DFT results

Task: estimate the r2SCAN-D4/SMD//B3LYP-D4 result for the breaking of the Si-Ge bond in a cluster model of SiGe, SiH2(OH)-GeH3, on reaction with HF in the aqueous phase (with 3 extra explicit water molecules and 1 M etchant, via an associative route) (remark: this method missed its lab check; in ωB97M-V/SMD it lies below a neighboring minimum, so is no barrier from that side).
Answer: Gibbs activation energy ΔG‡ of TS1 measured from the separate reactants (2 H transfers with formation of the Si-F bond, 25 °C) 46.9 kJ mol⁻¹ and Gibbs free energy of TS3 (2 H transfers) relative to the separated reactants at 25 °C 34.2 kJ mol⁻¹

Q: What does LDA on r2SCAN+rVV10 geometries give for a free-standing (011) film of 12 cation layers cut from polar orthorhombic (Pca21) HfO2 (polar axis c, bare) (remark: not checked against measurements)?
A: The relative energy of the parent bulk polymorph, referenced to bulk monoclinic P21/c is 48.6 meV per cation.

Task: estimate the ωB97M-V//ωB97X-D3(BJ) result for the removal of one hydrogen atom from an isolated SiH2BrI molecule to leave SiHBrI (remark: not checked against measurements).
Answer: bond dissociation energy at 0 K 3.76 eV

Task: estimate the ωB97X-D3(BJ) result for gaseous SiBr(OMe)3⁻ (doublet, anion of: bromotrimethoxysilane) (remark: the ion is at best metastable).
Answer: interatomic distance d(Si-Br) 2.767 Å, shortest centre–ligand Si–O bond distance 1.669 Å, longest center-to-ligand Si–O distance 1.704 Å, smallest bromine–silicon–oxygen angle 93 °, widest Br–Si–O angle 155 ° and min ∠O-Si-O 100 °

Q: What does r2SCAN ΔSCF on r2SCAN+rVV10 geometries give for a Cl atom (bonded to 3 Ir of the surface) of reacted SiCl2 (split into ClSi (on Ir) and Cl (on Ir)) on bare (111)-oriented iridium surface (0.98 nm⁻² coverage) (remark: not checked against measurements; other products may be lower)?
A: The ΔBE(Cl 2p3/2) vs. Cl bonded to Si in SiCl2(g) (adsorbate-free surface work function Φ added) is -1.85 eV, the Cl 2p3/2 CLS in the initial-state approximation, relative to Cl bonded to Si in gas-phase SiCl2, after addition of the adsorbate-free slab's work function is 1.69 eV and the final-state effect on the Cl 2p3/2 core-electron binding energy shift from Cl bonded to Si in gaseous SiCl2, with energy scales aligned by adding the adsorbate-free surface's work function is -3.54 eV.

Q: What does r2SCAN meta-GGA give for an O atom (bonded to 1 Ga and 2 Zn; 2.54 Å from the defect) at interstitial H (charge -1; as H on metal; nearest metals Zn at 1.7 Å, Zn at 1.7 Å, Zn at 2.6 Å, Ga at 2.6 Å and Zn at 3.4 Å) in amorphous Ga-Zn oxide (Ga:Zn = 1:2) (remark: such values missed their lab check; a learned potential made the glass; usually not the lowest form at this charge)?
A: The oxygen-17 quadrupolar coupling C_Q is 5.57 MHz and the electric-field-gradient (EFG) asymmetry η is 0.17.

Task: estimate the r2SCAN meta-GGA result for an extra Cu atom in borophosphosilicate glass with 3 B and 2 P per 14 Si (q = -1, EF = Eg/2 above the VBM, average of the lowest-energy sites of all cells) (remark: not checked against measurements; the glass is a bond-switching model).
Answer: solution energy referenced to bulk Cu 3.03 eV and solution energy relative to a free Cu atom -0.86 eV

Q: What does transition-state theory on r2SCAN+rVV10 give for the reaction O-H* + Ru(EtCp)2 → O-Ru(EtCp)* + EtCpH (Ru(EtCp)2 = bis(ethylcyclopentadienyl)ruthenium) at a full inhibitor layer of (dimethylamino)trimethylsilane (bound by SiMe3(NMe2) + H* → SiC3H9* + C2H7N; 2.8 per nm²) on OH-terminated amorphous SiO2 (4.1 OH nm⁻²) (1.45 nm² supercell, gas pressure 10 Pa) (remark: not checked against measurements; a higher saddle may lie on the way; an unconfirmed saddle; one patch of a glass that a learned potential made; the slab has a lower form; with estimated vibrations)?
A: The Arrhenius Ea of the reaction from the adsorbed state at 250 °C is 4.12 eV, the log10 of the pre-exponential factor for the reaction from the adsorbed state in s⁻¹ at 250 °C is 11.1, the log10 of the first-order rate constant for reaction of the adsorbed species, in s⁻¹, at 250 °C is -28.6, the log10(k_rev/s⁻¹) at 250 °C is 5.5 and the log10 of the reactive sticking coefficient at 250 °C is -41.7.

Q: What does CCSD(T)//PBE0-D3(BJ) give for the gas-phase reaction SiF3N(CH3)2 → CH3NCH2 + SiHF3 (remark: the same calculation in ωB97M-V missed its lab check on main-group barriers)?
A: The activation enthalpy of an individual reaction step at 298 K is 335.4 kJ mol⁻¹.

Q: What does RPBE ΔSCF on r2SCAN+rVV10 geometries give for a C atom (bonded to H, 2 C and Pt) of intact adsorbed Pt(MeCp)Me3 on clean (100)-oriented TiN surface (0.86 nm⁻² coverage) (remark: not checked against measurements; partly dissociated, with a bond stretched by over 18%)?
A: The core-level C 1s binding-energy shift (relative to C bonded to H, 2 C and Pt in gaseous Pt(MeCp)Me3, 1.41, 1.43 and 2.33 Å from its heavy neighbours, after adding the adsorbate-free surface's work function) is -3.15 eV.

Task: estimate the r2SCAN meta-GGA result for a germanium dopant on a boron site in BN (F-43m, cubic) (charge state +1).
Answer: Ge–N interatomic distance (4 closest N neighbours) 1.77 Å and radial force constant kr between Ge and each of its 4 nearest N neighbours 26.6 eV/Å²

Task: estimate the r2SCAN meta-GGA result for a Ga atom (bonded to 4 O; 3.21 Å from the defect) at interstitial H (charge -1; as H on metal; nearest metals Zn at 1.7 Å, Zn at 1.7 Å, Zn at 2.4 Å, Zn at 2.5 Å and Zn at 3.0 Å) in amorphous InGaZnO4 cooled from the melt at 270 K/ps (remark: not checked against measurements; a learned potential made the glass; usually not the lowest form at this charge; without the cell's charged background, about 0.2 eV higher per unit of positive charge; with the core hole its sign may differ).
Answer: initial-state Ga 1s core-level binding energy shift relative to the Ga average in the defect-free film 0.10 eV and defect-induced initial-state shift in the Ga 1s binding energy of the same atom -0.23 eV

Q: What does DD-r2SCAN give for an arsenic dopant on an indium site in InP (most favourable atomic arrangement for each defect charge)?
A: The relaxation volume at charge +1, Fermi level at the top of the valence band is -2.8 Å3, the relaxation volume in charge state +1 with the Fermi level at the conduction band minimum is 11.3 Å3, the strain derivative of the defect formation energy, dE_f/dε, for biaxial tension in the (001) plane, q = +1, EF at the VBM is 11 meV/% and the strain coefficient of the formation energy for uniaxial stress along [110], tension positive, charge state q = +1, EF = VBM is 6 meV/%.

Q: What does r2SCAN-D4/SMD//B3LYP-D4 with no outer waters give for the aqueous conversion of [Cu(HS)(H2O)] (linear, singlet) to [Cu(HS)(H2O)2] (T-shaped, singlet) (balanced by liquid water; ligand, in any protonation state: sulfide) (remark: not checked against measurements)?
A: The ΔG° at 25 °C is 2.9 kJ mol⁻¹.

Q: What does rev-vdW-DF2 give for the reaction CHNH2* → NH2* + CH* on W(110) (remark: this method missed its lab check)?
A: The ETS − EIS, with the adsorbed reactant as initial state is 0.48 eV.

Task: estimate the ωB97M-V//ωB97X-D3(BJ) result for gaseous C2F3Br (name: bromotrifluoroethylene).
Answer: energy of the relaxed cation relative to the cation at the neutral geometry -0.42 eV